Calculated properties

Calculations on a freestanding HfO2 membrane with (-111) faces and 6 cation layers, derived from the monoclinic P21/c polymorph (bare, doped with 1 Ce for Hf per 44 Å² cell, dopants in the second cation layer) with r2SCAN+rVV10 (remark: not checked against measurements) yield a mean effective coordination number of Ce of 6.7, a mean bond length of Ce of 2.242 Å, a mean Bader charge of Ce of 2.39 e and a mean change in the bond vectors far from the dopants of 0.01 Å.